Compound, Space group, Theory, Remark, Energy of mixing from Ba3NiRu2Ir3As6 and Ba3NiRu2Ir3Sb6 in the F222 structure [meV/atom]
Ba3NiRu2Ir3Sb5As, P1, r2SCAN+rVV10, doubtful: it includes the strain energy of another functional's geometry, 4.612